Relaxed structures from a DFT study of CHCCH(CH)O adsorbed on Rh(100)

They can include metastable forms and reference structures, such as a clean host or a free molecule. Learned potentials proposed many of the starting structures, and made any amorphous part.

A slab (C4H3ORh80), relaxed in rev-vdW-DF2 with the first 48 atoms held:
88
Lattice="10.7803 0 0 0 10.7803 0 0 0 25" pbc="T T F"
Rh 0 0 6
Rh 2.695 0 6
Rh 5.39 0 6
Rh 8.085 0 6
Rh 0 2.695 6
Rh 2.695 2.695 6
Rh 5.39 2.695 6
Rh 8.085 2.695 6
Rh 0 5.39 6
Rh 2.695 5.39 6
Rh 5.39 5.39 6
Rh 8.085 5.39 6
Rh 0 8.085 6
Rh 2.695 8.085 6
Rh 5.39 8.085 6
Rh 8.085 8.085 6
Rh 1.347 1.347 7.906
Rh 4.043 1.347 7.906
Rh 6.738 1.347 7.906
Rh 9.433 1.347 7.906
Rh 1.347 4.043 7.906
Rh 4.043 4.043 7.906
Rh 6.738 4.043 7.906
Rh 9.433 4.043 7.906
Rh 1.347 6.738 7.906
Rh 4.043 6.738 7.906
Rh 6.738 6.738 7.906
Rh 9.433 6.738 7.906
Rh 1.347 9.433 7.906
Rh 4.043 9.433 7.906
Rh 6.738 9.433 7.906
Rh 9.433 9.433 7.906
Rh 0 0 9.811
Rh 2.695 0 9.811
Rh 5.39 0 9.811
Rh 8.085 0 9.811
Rh 0 2.695 9.811
Rh 2.695 2.695 9.811
Rh 5.39 2.695 9.811
Rh 8.085 2.695 9.811
Rh 0 5.39 9.811
Rh 2.695 5.39 9.811
Rh 5.39 5.39 9.811
Rh 8.085 5.39 9.811
Rh 0 8.085 9.811
Rh 2.695 8.085 9.811
Rh 5.39 8.085 9.811
Rh 8.085 8.085 9.811
Rh 1.35 1.338 11.727
Rh 4.051 1.347 11.735
Rh 9.434 1.336 11.718
Rh 6.731 1.353 11.734
Rh 1.343 4.045 11.722
Rh 4.03 4.05 11.721
Rh 6.735 4.05 11.73
Rh 9.438 4.051 11.718
Rh 1.351 6.745 11.717
Rh 4.059 6.721 11.745
Rh 6.736 6.729 11.744
Rh 9.43 6.74 11.728
Rh 1.349 9.44 11.733
Rh 4.044 9.428 11.73
Rh 9.43 9.427 11.733
Rh 6.742 9.434 11.75
Rh 0.015 2.691 13.531
Rh 2.666 2.691 13.53
Rh 0.005 5.399 13.541
Rh 2.678 5.399 13.544
Rh 10.778 8.083 13.549
Rh 8.072 0.005 13.643
Rh 5.29 2.653 13.644
Rh 5.387 5.459 13.649
Rh 2.696 8.085 13.55
Rh 5.384 8.083 13.556
Rh 8.098 8.062 13.563
Rh 2.704 10.773 13.556
Rh 10.77 10.775 13.552
Rh 8.181 2.691 13.663
Rh 8.086 5.372 13.656
Rh 5.421 10.767 13.653
C 6.723 2.133 14.982
C 6.757 0.726 15.098
O 5.453 4.053 15.196
C 7.944 4.077 15.191
C 6.663 3.459 15.738
H 8.764 4.158 15.923
H 6.77 0.207 16.07
H 6.581 3.44 16.842

A slab (C4H3ORh80), relaxed in rev-vdW-DF2 with the first 48 atoms held:
88
Lattice="10.7803 0 0 0 10.7803 0 0 0 25" pbc="T T F"
Rh 0 0 6
Rh 2.695 0 6
Rh 5.39 0 6
Rh 8.085 0 6
Rh 0 2.695 6
Rh 2.695 2.695 6
Rh 5.39 2.695 6
Rh 8.085 2.695 6
Rh 0 5.39 6
Rh 2.695 5.39 6
Rh 5.39 5.39 6
Rh 8.085 5.39 6
Rh 0 8.085 6
Rh 2.695 8.085 6
Rh 5.39 8.085 6
Rh 8.085 8.085 6
Rh 1.347 1.347 7.906
Rh 4.043 1.347 7.906
Rh 6.738 1.347 7.906
Rh 9.433 1.347 7.906
Rh 1.347 4.043 7.906
Rh 4.043 4.043 7.906
Rh 6.738 4.043 7.906
Rh 9.433 4.043 7.906
Rh 1.347 6.738 7.906
Rh 4.043 6.738 7.906
Rh 6.738 6.738 7.906
Rh 9.433 6.738 7.906
Rh 1.347 9.433 7.906
Rh 4.043 9.433 7.906
Rh 6.738 9.433 7.906
Rh 9.433 9.433 7.906
Rh 0 0 9.811
Rh 2.695 0 9.811
Rh 5.39 0 9.811
Rh 8.085 0 9.811
Rh 0 2.695 9.811
Rh 2.695 2.695 9.811
Rh 5.39 2.695 9.811
Rh 8.085 2.695 9.811
Rh 0 5.39 9.811
Rh 2.695 5.39 9.811
Rh 5.39 5.39 9.811
Rh 8.085 5.39 9.811
Rh 0 8.085 9.811
Rh 2.695 8.085 9.811
Rh 5.39 8.085 9.811
Rh 8.085 8.085 9.811
Rh 1.354 1.35 11.722
Rh 4.053 1.341 11.742
Rh 6.747 1.346 11.736
Rh 9.441 1.349 11.731
Rh 1.349 4.046 11.715
Rh 4.048 4.043 11.73
Rh 6.74 4.031 11.743
Rh 9.422 4.027 11.733
Rh 1.351 6.736 11.72
Rh 4.046 6.735 11.731
Rh 6.732 6.736 11.74
Rh 9.427 6.742 11.728
Rh 1.345 9.426 11.717
Rh 4.044 9.423 11.719
Rh 9.425 9.438 11.731
Rh 6.746 9.439 11.753
Rh 0.023 2.707 13.541
Rh 2.688 2.707 13.543
Rh 0.007 5.392 13.547
Rh 2.695 5.388 13.549
Rh 8.094 5.389 13.546
Rh 0.013 8.079 13.55
Rh 2.687 8.076 13.547
Rh 0.023 10.773 13.535
Rh 2.656 10.772 13.537
Rh 5.405 2.689 13.64
Rh 8.098 2.78 13.635
Rh 5.379 5.387 13.561
Rh 8.113 8.043 13.571
Rh 5.402 8.08 13.627
Rh 5.25 0.02 13.738
Rh 8.176 10.705 13.679
C 6.798 10.306 15.071
O 8.101 1.414 15.182
C 5.595 1.47 15.216
C 5.936 9.217 15.183
C 6.886 0.88 15.766
H 4.79 1.56 15.964
H 5.417 8.98 16.125
H 6.983 0.913 16.867

A slab (C4H3ORh80), relaxed in rev-vdW-DF2 with the first 48 atoms held:
88
Lattice="10.7803 0 0 0 10.7803 0 0 0 25" pbc="T T F"
Rh 0 0 6
Rh 2.695 0 6
Rh 5.39 0 6
Rh 8.085 0 6
Rh 0 2.695 6
Rh 2.695 2.695 6
Rh 5.39 2.695 6
Rh 8.085 2.695 6
Rh 0 5.39 6
Rh 2.695 5.39 6
Rh 5.39 5.39 6
Rh 8.085 5.39 6
Rh 0 8.085 6
Rh 2.695 8.085 6
Rh 5.39 8.085 6
Rh 8.085 8.085 6
Rh 1.347 1.347 7.906
Rh 4.043 1.347 7.906
Rh 6.738 1.347 7.906
Rh 9.433 1.347 7.906
Rh 1.347 4.043 7.906
Rh 4.043 4.043 7.906
Rh 6.738 4.043 7.906
Rh 9.433 4.043 7.906
Rh 1.347 6.738 7.906
Rh 4.043 6.738 7.906
Rh 6.738 6.738 7.906
Rh 9.433 6.738 7.906
Rh 1.347 9.433 7.906
Rh 4.043 9.433 7.906
Rh 6.738 9.433 7.906
Rh 9.433 9.433 7.906
Rh 0 0 9.811
Rh 2.695 0 9.811
Rh 5.39 0 9.811
Rh 8.085 0 9.811
Rh 0 2.695 9.811
Rh 2.695 2.695 9.811
Rh 5.39 2.695 9.811
Rh 8.085 2.695 9.811
Rh 0 5.39 9.811
Rh 2.695 5.39 9.811
Rh 5.39 5.39 9.811
Rh 8.085 5.39 9.811
Rh 0 8.085 9.811
Rh 2.695 8.085 9.811
Rh 5.39 8.085 9.811
Rh 8.085 8.085 9.811
Rh 1.338 1.341 11.72
Rh 4.034 1.326 11.701
Rh 6.744 1.338 11.733
Rh 9.428 1.353 11.726
Rh 1.351 4.045 11.722
Rh 6.747 4.038 11.726
Rh 9.442 4.043 11.723
Rh 4.052 4.056 11.735
Rh 1.361 6.743 11.718
Rh 9.439 6.743 11.717
Rh 1.353 9.432 11.723
Rh 4.048 9.425 11.735
Rh 6.741 9.427 11.747
Rh 9.425 9.441 11.736
Rh 4.07 6.723 11.768
Rh 6.727 6.719 11.771
Rh 0.009 2.688 13.541
Rh 2.66 2.691 13.529
Rh 0.024 5.404 13.534
Rh 0.004 8.087 13.547
Rh 0.008 10.779 13.55
Rh 2.691 10.777 13.548
Rh 5.25 2.676 13.573
Rh 2.686 5.394 13.557
Rh 8.14 5.385 13.617
Rh 2.695 8.088 13.554
Rh 5.388 8.11 13.574
Rh 8.1 8.067 13.555
Rh 8.119 10.769 13.568
Rh 5.424 0.011 13.66
Rh 8.15 2.684 13.723
Rh 5.412 5.361 13.691
C 6.649 2.445 15.056
C 5.855 1.302 15.169
C 8.141 4.165 15.191
O 5.755 4.68 15.533
C 6.8 3.775 15.816
H 9.01 4.22 15.865
H 5.308 1.058 16.096
H 6.844 3.651 16.918
